{"formula": "ligand-exchange equilibrium [Hf(OH)2(H2O)6]²⁺ + C2H4O2 ⇌ [Hf(C2H3O2)(OH)(H2O)4]²⁺ + 3 H2O in water", "case": "ligand, in any protonation state: acetate", "xc": "LC-ωPBE-D3(BJ)/SMD//B3LYP-D4 with no outer waters", "remark": "not checked against measurements, and ωB97M-V/SMD's mean absolute error on binding constants is 8.1 log units", "log10 of the equilibrium constant at 25 °C": 8.3}
{"formula": "aqueous equilibrium [WO3(OH)]⁻ + C2H2O4 ⇌ [WO2(C2O4)(OH)(H2O)]⁻", "case": "ligand, in any protonation state: oxalate", "xc": "ωB97M-V/SMD//B3LYP-D4 with no outer waters", "remark": "not checked against measurements, and ωB97M-V/SMD's mean absolute error on binding constants is 8.1 log units", "log10 of the equilibrium constant at 25 °C": 10.6, "standard Gibbs energy of reaction at 25 °C [kJ/mol]": -60.5}
{"formula": "the aqueous equilibrium [SiF5(OH)]²⁻ + HF ⇌ [SiF6]²⁻ + H2O", "xc": "ωB97M-V/C-PCM//B3LYP-D4 with no outer waters", "remark": "not checked against measurements, and ωB97M-V/SMD's mean absolute error on binding constants is 8.1 log units", "log10 of the equilibrium constant at 25 °C": 11.7}
{"formula": "the aqueous equilibrium [Ti(OH)4(H2O)2] + C2H8O7P2 ⇌ [TiO(C2H6O7P2)(H2O)3] + 2 H2O", "case": "ligand, in any protonation state: 1-hydroxyethane-1,1-diphosphonate", "xc": "ωB97M-V/C-PCM//B3LYP-D4 with no outer waters", "remark": "not checked against measurements, and ωB97M-V/SMD's mean absolute error on binding constants is 8.1 log units", "log10 of the equilibrium constant at 25 °C": 16.0}
{"formula": "reaction [MoO2(C2H3O2)(OH)(H2O)2] + C2H4O2 ⇌ [MoO2(C2H3O2)(C2H4O2)(OH)(H2O)] + H2O in aqueous solution", "case": "ligand, in any protonation state: acetate", "xc": "ωB97M-V/C-PCM//B3LYP-D4 with no outer waters", "remark": "not checked against measurements, and ωB97M-V/SMD's mean absolute error on binding constants is 8.1 log units", "log10 of the equilibrium constant at 25 °C": -1.5}
{"formula": "the aqueous equilibrium [TeO(OH)5]⁻ + H4SiO4 ⇌ [TeO(H3SiO4)(OH)4]⁻ + H2O", "case": "ligand, in any protonation state: silicate", "xc": "PBE0-D3(BJ)/SMD//B3LYP-D4 with 12 explicit outer waters", "remark": "not checked against measurements, and ωB97M-V/SMD's mean absolute error on binding constants is 1.8 log units", "log10 of the equilibrium constant at 25 °C": -3.0}
{"formula": "aqueous equilibrium [TiCl(OH)(H2O)4]²⁺ + Cl⁻ + H⁺ ⇌ [TiCl2(H2O)4]²⁺ + H2O", "xc": "LC-ωPBE-D3(BJ)/SMD//B3LYP-D4 with no outer waters and a literature proton hydration energy", "remark": "not checked against measurements, and ωB97M-V/SMD's mean absolute error on binding constants is 8.1 log units", "log10 of the equilibrium constant at 25 °C": -4.8}
{"formula": "reaction [Zr(OH)4(H2O)2] + C3H4O4 ⇌ [Zr(C3H2O4)(OH)2(H2O)3] + H2O in aqueous solution", "case": "ligand, in any protonation state: malonate", "xc": "ωB97M-V/SMD//B3LYP-D4 with no outer waters", "remark": "not checked against measurements, and ωB97M-V/SMD's mean absolute error on binding constants is 8.1 log units", "log10 of the equilibrium constant at 25 °C": 8.9, "standard Gibbs energy of reaction at 25 °C [kJ/mol]": -51.0}
{"formula": "reaction [VO2(H2O)4]⁺ + C2H2O4 ⇌ [VO(C2HO4)(OH)(H2O)2]⁺ + 2 H2O in water", "case": "ligand, in any protonation state: oxalate", "xc": "ωB97M-V/C-PCM//B3LYP-D4 with no outer waters", "remark": "not checked against measurements, and ωB97M-V/SMD's mean absolute error on binding constants is 8.1 log units", "log10 of the equilibrium constant at 25 °C": -2.3}
{"formula": "the aqueous equilibrium [As(OH)3] + C6H6O2 ⇌ [As(C6H4O2)(OH)] + 2 H2O", "case": "ligand, in any protonation state: catecholate", "xc": "DLPNO-CCSD(T)/CBS//B3LYP-D4 plus ωB97M-V/SMD solvation with no outer waters", "remark": "not checked against measurements, and ωB97M-V/SMD's mean absolute error on binding constants is 8.1 log units", "log10 of the equilibrium constant at 25 °C": 2.3}
{"formula": "reaction [Ta(HPO4)(OH)3(H2O)2] + H3PO4 ⇌ [Ta(H2PO4)2(OH)3(H2O)] + H2O in aqueous solution", "case": "ligand, in any protonation state: phosphate", "xc": "r2SCAN-D4/SMD//B3LYP-D4 with 12 explicit outer waters", "remark": "not checked against measurements, and ωB97M-V/SMD's mean absolute error on binding constants is 1.8 log units", "log10 of the equilibrium constant at 25 °C": -3.2}
{"formula": "the aqueous equilibrium [TaO(OH)3(H2O)2] + C6H5NO2 ⇌ [TaO(C6H4NO2)(OH)2(H2O)] + 2 H2O", "case": "ligand, in any protonation state: picolinate", "xc": "ωB97M-V/SMD//B3LYP-D4 with 12 explicit outer waters plus a DLPNO-CCSD(T) correction found without them", "remark": "not checked against measurements, and ωB97M-V/SMD's mean absolute error on binding constants is 1.8 log units", "log10 of the equilibrium constant at 25 °C": 7.2}
{"formula": "aqueous equilibrium [SbCl(OH)2] + Cl⁻ + H⁺ ⇌ [SbCl2(OH)(H2O)]", "xc": "ωB97M-V/SMD//B3LYP-D4 with 12 explicit outer waters", "remark": "not checked against measurements, and ωB97M-V/SMD's mean absolute error on binding constants is 1.8 log units", "log10 of the equilibrium constant at 25 °C": 0.8, "standard Gibbs energy of reaction at 25 °C [kJ/mol]": -4.4}
{"formula": "the aqueous equilibrium [MoO4]²⁻ + C4H6O6 ⇌ [MoO2(C4H3O6)(OH)(H2O)]²⁻", "case": "ligand, in any protonation state: L-tartrate", "xc": "DLPNO-CCSD(T)/CBS//B3LYP-D4 plus ωB97M-V/SMD solvation with no outer waters", "remark": "not checked against measurements, and ωB97M-V/SMD's mean absolute error on binding constants is 8.1 log units", "log10 of the equilibrium constant at 25 °C": 10.5}
{"formula": "ligand exchange [Hf(OH)4(H2O)2] + Br⁻ + H⁺ ⇌ [HfBr(OH)3(H2O)2] + H2O in water", "xc": "ωB97M-V/SMD//B3LYP-D4 with no outer waters and a literature proton hydration energy", "remark": "not checked against measurements, and ωB97M-V/SMD's mean absolute error on binding constants is 8.1 log units", "log10 of the equilibrium constant at 25 °C": 5.5, "standard Gibbs energy of reaction at 25 °C [kJ/mol]": -31.5}
{"formula": "the aqueous equilibrium [MoO3(OH)]⁻ + H3PO4 + H2O ⇌ [MoO2(HPO4)(OH)(H2O)2]⁻", "case": "ligand, in any protonation state: phosphate", "xc": "r2SCAN-D4/SMD//B3LYP-D4 with no outer waters", "remark": "not checked against measurements, and ωB97M-V/SMD's mean absolute error on binding constants is 8.1 log units", "log10 of the equilibrium constant at 25 °C": 2.0}
{"formula": "solution-phase exchange [Sb(OH)4]⁻ + C2H4O2 ⇄ [Sb(C2H3O2)(OH)3]⁻ + H2O (solvent: water)", "case": "ligand, in any protonation state: acetate", "xc": "r2SCAN-D4/SMD//B3LYP-D4 with 12 explicit outer waters", "remark": "not checked against measurements, and ωB97M-V/SMD's mean absolute error on binding constants is 1.8 log units", "log10 of the equilibrium constant at 25 °C": 6.2}
{"formula": "aqueous equilibrium [B(OH)4]⁻ + C2H2O4 ⇌ [B(C2O4)(OH)2]⁻ + 2 H2O", "case": "ligand, in any protonation state: oxalate", "xc": "r2SCAN-D4/SMD//B3LYP-D4 with 12 explicit outer waters", "remark": "not checked against measurements, and ωB97M-V/SMD's mean absolute error on binding constants is 1.8 log units", "log10 of the equilibrium constant at 25 °C": 6.4}
{"formula": "solution-phase exchange [B(OH)4]⁻ + C2H5NO2 ⇄ [B(C2H4NO2)(OH)3]⁻ + H2O (solvent: water)", "case": "ligand, in any protonation state: glycinate", "xc": "PBE0-D3(BJ)/SMD//B3LYP-D4 with 12 explicit outer waters", "remark": "not checked against measurements, and ωB97M-V/SMD's mean absolute error on binding constants is 1.8 log units", "log10 of the equilibrium constant at 25 °C": -2.5}
{"formula": "[ReO3(OH)(H2O)](aq) + H4SiO4 ⇌ [ReO3(H3SiO4)(H2O)2](aq)", "case": "ligand, in any protonation state: silicate", "xc": "LC-ωPBE-D3(BJ)/SMD//B3LYP-D4 with no outer waters", "remark": "not checked against measurements, and ωB97M-V/SMD's mean absolute error on binding constants is 8.1 log units", "log10 of the equilibrium constant at 25 °C": -2.9}
{"formula": "formation of [Ti(NO2)(OH)3(H2O)] from [Ti(OH)4(H2O)2] and HNO2 in aqueous solution with release of 2 H2O", "case": "ligand, in any protonation state: nitrite", "xc": "LC-ωPBE-D3(BJ)/SMD//B3LYP-D4 with no outer waters", "remark": "not checked against measurements, and ωB97M-V/SMD's mean absolute error on binding constants is 8.1 log units", "log10 of the equilibrium constant at 25 °C": 7.2}
{"formula": "aqueous equilibrium [MoO3(H3SiO4)]⁻ + H4SiO4 ⇌ [MoO2(H3SiO4)2(OH)]⁻", "case": "ligand, in any protonation state: silicate", "xc": "r2SCAN-D4/SMD//B3LYP-D4 with no outer waters", "remark": "not checked against measurements, and ωB97M-V/SMD's mean absolute error on binding constants is 8.1 log units", "log10 of the equilibrium constant at 25 °C": -5.4}
{"formula": "reaction [VO2(H2O)4]⁺ + C6H8O7 ⇌ [VO(C6H7O7)(OH)(H2O)]⁺ + 3 H2O in water", "case": "ligand, in any protonation state: citrate", "xc": "ωB97M-V/C-PCM//B3LYP-D4 with no outer waters", "remark": "not checked against measurements, and ωB97M-V/SMD's mean absolute error on binding constants is 8.1 log units", "log10 of the equilibrium constant at 25 °C": 4.0}
{"formula": "the aqueous equilibrium [Si(OH)4] + C2H5NO2 ⇌ [Si(C2H4NO2)(OH)3] + H2O", "case": "ligand, in any protonation state: glycinate", "xc": "PBE0-D3(BJ)/SMD//B3LYP-D4 with 12 explicit outer waters", "remark": "not checked against measurements, and ωB97M-V/SMD's mean absolute error on binding constants is 1.8 log units", "log10 of the equilibrium constant at 25 °C": -9.6}